{"formula": "non-crystalline Ga-Zn oxide of metal composition Ga:Zn = 5:1", "case": "O atom (bonded to 3 Ga; 3.56 Å from the defect) at interstitial H (charge -1; as H on metal; nearest metals Ga at 1.7 Å, Ga at 1.9 Å, Ga at 2.7 Å, Ga at 3.3 Å and Ga at 3.4 Å)", "xc": "LAK on r²SCAN geometries", "remark": "such values missed their lab check; a learned potential made the glass; usually not the lowest form at this charge", "¹⁷O quadrupolar coupling constant C_Q [MHz]": 5.40}
{"formula": "non-crystalline In-Zn oxide of metal composition In:Zn = 1:1", "case": "O atom (bonded to 3 In and 1 Zn at 1.98 to 2.48 Å), sample 7, generated by quenching, no defect introduced", "xc": "LAK on r²SCAN geometries", "remark": "such values missed their lab check; a learned potential made the glass", "¹⁷O quadrupolar coupling constant C_Q [MHz]": -1.35}
{"formula": "amorphous InGaZnO_x (In/Ga/Zn molar ratio 10/1/1)", "case": "O atom (bonded to 3 In and 1 Zn; 2.99 Å from the defect) at interstitial H (charge -1; as a hydroxyl; nearest metals In at 2.6 Å, In at 2.6 Å, In at 2.8 Å, In at 2.9 Å and Zn at 2.9 Å)", "xc": "LAK on r²SCAN geometries", "remark": "such values missed their lab check; a learned potential made the glass; metals trap two of the electrons, and in HSE06 such forms are almost never as stable as charge +1; includes a lasting rearrangement of the glass", "¹⁷O quadrupolar coupling constant C_Q [MHz]": -2.41}
{"formula": "amorphous Ga2O3", "case": "O atom (bonded to 3 Ga; 3.28 Å from the defect) at an O vacancy (charge +2; the missing O was bonded to 4 Ga; nearest metals Ga at 2.1 Å, Ga at 2.2 Å, Ga at 2.3 Å, Ga at 2.5 Å and Ga at 3.4 Å)", "xc": "r2SCAN", "remark": "such values missed their lab check; a learned potential made the glass; the sign means little, as η is near 1", "¹⁷O quadrupolar coupling constant C_Q [MHz]": 5.36, "asymmetry parameter η of the electric field gradient tensor": 0.96}
{"formula": "amorphous In2O3", "case": "O atom (bonded to 4 In; 3.44 Å from the defect) at an O vacancy holding two H (charge 0; as two H on metals; the missing O was bonded to 3 In; nearest metals In at 2.2 Å, In at 2.3 Å, In at 2.4 Å, In at 3.2 Å and In at 3.2 Å)", "xc": "LAK on r²SCAN geometries", "remark": "such values missed their lab check; a learned potential made the glass", "¹⁷O quadrupolar coupling constant C_Q [MHz]": -2.27}
{"formula": "amorphous Ga-Zn oxide (Ga:Zn = 1:1)", "case": "O atom (bonded to 2 Ga and 1 Zn; 3.81 Å from the defect) at an O vacancy holding two H (charge +2; as one H on metal and a hydroxyl; the missing O was bonded to 1 Ga and 2 Zn; nearest metals Ga at 1.7 Å, Zn at 2.1 Å, Zn at 2.1 Å, Zn at 2.9 Å and Zn at 3.8 Å)", "xc": "HSE06 on r²SCAN geometries", "remark": "such values missed their lab check; a learned potential made the glass", "¹⁷O quadrupolar coupling constant C_Q [MHz]": 5.22}
{"formula": "amorphous In-Ga oxide (In:Ga = 2:1)", "case": "O atom (bonded to 4 In; 2.32 Å from the defect) at interstitial H (charge +1; as a hydroxyl; nearest metals In at 2.3 Å, In at 2.5 Å, In at 2.8 Å, In at 2.8 Å and In at 2.8 Å)", "xc": "HSE06 on r²SCAN geometries", "remark": "such values missed their lab check; a learned potential made the glass", "¹⁷O quadrupolar coupling constant C_Q [MHz]": -2.60}
{"formula": "amorphous In-Ga oxide (In:Ga = 1:1)", "case": "O atom (neighbours Ga at 1.90 Å (which has 4 O), Ga at 1.94 Å (4 O), Ga at 2.03 Å (6 O), In at 2.38 Å (6 O); 3.9 Å from the defect) at an O vacancy (charge +2; the missing O was bonded to 3 Ga; nearest metals Ga at 2.2 Å, Ga at 2.2 Å, Ga at 2.8 Å, Ga at 2.9 Å and Ga at 3.5 Å)", "xc": "r2SCAN", "remark": "such values missed their lab check; a learned potential made the glass", "¹⁷O quadrupolar coupling constant C_Q [MHz]": 3.32, "asymmetry parameter η of the electric field gradient tensor": 0.49}
{"formula": "amorphous Ga-Zn oxide (Ga:Zn = 1:2)", "case": "O atom (bonded to 2 Ga and 1 Zn; 2.82 Å from the defect) at interstitial H (charge -1; as H on metal; nearest metals Ga at 1.7 Å, Zn at 1.7 Å, Ga at 2.6 Å, Zn at 2.9 Å and Zn at 3.3 Å)", "xc": "LAK on r²SCAN geometries", "remark": "such values missed their lab check; a learned potential made the glass; usually not the lowest form at this charge; the sign means little, as η is near 1", "¹⁷O quadrupolar coupling constant C_Q [MHz]": 4.52}
{"formula": "non-crystalline In-Zn oxide of metal composition In:Zn = 2:1", "case": "O atom (bonded to 3 In at 2.08 to 2.14 Å), sample 7, generated by quenching, no defect introduced", "xc": "LAK on r²SCAN geometries", "remark": "such values missed their lab check; a learned potential made the glass", "¹⁷O quadrupolar coupling constant C_Q [MHz]": 4.53}
{"formula": "amorphous InGaZnO_x (In/Ga/Zn molar ratio 1/2/1)", "case": "O atom (bonded to 1 In, 1 Ga and 1 Zn at 1.85 to 2.27 Å), sample 6, generated by quenching, no defect introduced", "xc": "LAK on r²SCAN geometries", "remark": "such values missed their lab check; a learned potential made the glass", "¹⁷O quadrupolar coupling constant C_Q [MHz]": 4.93}
{"formula": "a-InGaZnO4 (cooling rate 3 K/ps)", "case": "O atom (bonded to 2 In, 1 Ga and 1 Zn; 3.24 Å from the defect) at an O vacancy (charge 0; the missing O was bonded to 1 In, 1 Ga and 1 Zn; nearest metals Zn at 1.5 Å, In at 1.6 Å, Ga at 2.6 Å, Ga at 3.3 Å and In at 3.7 Å)", "xc": "LAK on r²SCAN geometries", "remark": "such values missed their lab check; a learned potential made the glass", "¹⁷O quadrupolar coupling constant C_Q [MHz]": 1.79}
{"formula": "amorphous InGaZnO_x (In/Ga/Zn molar ratio 2/1/1)", "case": "O atom (bonded to 2 In and 2 Zn; 3.86 Å from the defect) at interstitial H (charge +1; as a hydroxyl; nearest metals Zn at 2.5 Å, In at 2.6 Å, Zn at 2.7 Å, Ga at 2.9 Å and Zn at 2.9 Å)", "xc": "r2SCAN", "remark": "such values missed their lab check; a learned potential made the glass; includes a lasting rearrangement of the glass", "¹⁷O quadrupolar coupling constant C_Q [MHz]": 3.19, "asymmetry parameter η of the electric field gradient tensor": 0.77}
{"formula": "amorphous InGaZnO_x (In/Ga/Zn molar ratio 5/1/6)", "case": "O atom (bonded to 1 In, 1 Ga and 1 Zn at 1.85 to 2.14 Å), sample 7, generated by quenching, no defect introduced", "xc": "LAK on r²SCAN geometries", "remark": "such values missed their lab check; a learned potential made the glass", "¹⁷O quadrupolar coupling constant C_Q [MHz]": 4.05}
{"formula": "amorphous Ga-Zn oxide (Ga:Zn = 2:1)", "case": "O atom (bonded to 1 Ga and 2 Zn; 3.53 Å from the defect) at an O vacancy holding two H (charge +2; as one H on metal and a hydroxyl; the missing O was bonded to 2 Ga and 2 Zn; nearest metals Ga at 1.7 Å, Ga at 2.3 Å, Zn at 2.4 Å, Zn at 2.5 Å and Ga at 3.5 Å)", "xc": "r2SCAN", "remark": "such values missed their lab check; a learned potential made the glass", "¹⁷O quadrupolar coupling constant C_Q [MHz]": 4.30, "asymmetry parameter η of the electric field gradient tensor": 0.69}
{"formula": "amorphous InGaZnO_x (In/Ga/Zn molar ratio 1/3/6)", "case": "O atom (bonded to 1 In and 3 Zn; 2.94 Å from the defect) at an O vacancy with one H 4.2 Å away (charge -1; as H on metal; the missing O was bonded to 1 Ga and 3 Zn; the metals nearest to the vacant site are Zn at 1.4 Å, Zn at 1.4 Å, Zn at 1.6 Å, Zn at 3.4 Å and Zn at 3.4 Å)", "xc": "LAK on r²SCAN geometries", "remark": "such values missed their lab check; a learned potential made the glass; metals trap two of the electrons, and in HSE06 such forms are almost never as stable as charge +1", "¹⁷O quadrupolar coupling constant C_Q [MHz]": -1.68}